Calculated properties

| Formula | System | Method | Remark | ¹⁷O QCC (C_Q) [MHz] |
|---|---|---|---|---|
| amorphous InGaZnO4 (cooled at 270 K/ps) | O atom (bonded to 1 In and 2 Ga; 3.27 Å from the defect) at an O vacancy (charge 0; the missing O was bonded to 2 In and 2 Zn; nearest metals Zn at 1.5 Å, Zn at 1.9 Å, In at 1.9 Å, In at 2.4 Å and Ga at 3.5 Å) | HSE06 on r2SCAN geometries | such values missed their lab check; a learned potential made the glass | 4.32 |